DFT results

Compound & Method & d_Cu–O of the adsorbed species [Å] & Longest intra-adsorbate C-F bond length [Å] \\
\hline
Cu(CF2C(O)CHC(CF3)O) adsorbed on Al/Cu-terminated η2-CuAl(001) (axes b < c < a) & rev-vdW-DF2 & 2.06 & 1.41 \\